Calculated properties

Al1 B5 N3 P3 (Amm2, No. 38) | PET-OMat-S+D3(BJ) (machine-learned potential) | lowest zone-center optical phonon frequency (negative if imaginary): -263.1 1/cm
Ba2 La1 O6 Sb1 (R3̄, No. 148), (0001)-plane biaxial strain: +2% | r2SCAN | lowest zone-center optical phonon frequency (negative if imaginary): 70.24 1/cm
InTe (I4/mcm) | PBE | lowest zone-center optical phonon frequency (negative if imaginary): -73.28 1/cm
AlB2-type YB2 (P6/mmm) | PBEsol | lowest zone-center optical phonon frequency (negative if imaginary): 357.4 1/cm